Computed values

With DFT (r2SCAN), we obtain for PdSn₃P₄ [No. 121] an atomic volume of 24 Å³ per atom.

Calculations on Fe2Ga3 [P-3m1] with DFT (PBEsol) yield an atomic volume of 14 Å³ per atom.

Calculations on LaPdCuLi [No. 160] with DFT (r2SCAN) yield a DOS within ~0.2 eV of EF of 0.455 states/eV per atom and an average Fermi velocity of 4.639 10⁵ m/s.

With DFT (PBEsol), we obtain for Ag13In3 [Amm2] an atomic volume of 18 Å³ per atom.

With DFT (PBEsol), we obtain for Ti2RuNi2Al5 [P4/mmm] an atomic volume of 14 Å³ per atom.

Calculations on SrTa2O6 [C2/m] (+1.5% biaxial strain in the (100) plane) with DFT (r2SCAN) yield a harmonic mean of the directional hole effective masses of 1.304 m_0, an E_strain of 3.762 meV atom⁻¹ and an average in-plane stress (tensile positive) of 2.920 GPa.

Calculations on MoPd₇ [No. 187] with SevenNet-l3i5 (machine-learned potential) yield an atomic volume of 15 Å³ per atom.

With revTPSS, we obtain for Mg₃Pd₄Sn₂ [No. 164] a DOS within ~0.2 eV of EF of 0.302 states/eV per atom.

Calculations on Al₂TaC₂ [No. 15] with vdW-DF-cx yield a DOS within ~0.4 eV of EF of 0.275 states/eV per atom.

With r2SCAN+rVV10, we obtain for Ag₇Tl [No. 225] a calculated bandgap of 0.0 eV.

Calculations on Sb₃S₃O₂ [No. 139] (-3% (001) biaxial strain) with r2SCAN+D3(BJ) yield an E_strain of 26.28 meV atom⁻¹ and an average in-plane stress (tensile positive) of -7.632 GPa.

Calculations on MnPt5Sb [P4/mmm] with MACE-MPA-0 (machine-learned potential) yield a K0 of 189 GPa.